DFT results

Crystal  Symmetry  Method  Remark  Result
Zr3Cd3AgF20  P63/m  r²SCAN  has imaginary modes  most imaginary phonon frequency -43 cm-1; highest phonon frequency 633 cm-1; highest longitudinal phonon frequency at gamma 633 cm-1
Mg31CuO32  Pm-3m  r²SCAN  has imaginary modes  most imaginary phonon frequency -32 cm-1; highest phonon frequency 698 cm-1; highest longitudinal phonon frequency at gamma 697 cm-1
PtMgCuO4  Imma  r²SCAN  has imaginary modes  most imaginary phonon frequency -19 cm-1
V2InYO8  I-4m2  r²SCAN  has imaginary modes  most imaginary phonon frequency -40 cm-1; highest phonon frequency 969 cm-1; highest longitudinal phonon frequency at gamma 967 cm-1